Simulation summary

* NbRu3 [I4/mmm]: r²SCAN a-axis lattice constant 3.856 Å, unit cell dimension c 7.831 Å